DFT results

Formula	Case	Theory	Remark	Boron-11 hyperfine tensor eigenvalue closest to zero [MHz]	¹¹B principal hyperfine component A_2 (intermediate in magnitude) [MHz]	¹¹B principal hyperfine component A_zz (largest in magnitude) [MHz]	Core spin-polarisation contribution to the ¹¹B Fermi contact term [MHz]
h-boron nitride	pair made of substitutional beryllium on the boron site and antisite boron on the nitrogen sublattice, at the measured lattice, charge 0, spin 1/2, about Cs symmetry, nucleus: B with 2 B at 1.59 Å, part of the defect and with the most spin	HSE06	in a test radical the isotropic part was over 25% off the all-electron value	35.7	36.3	139	-43.4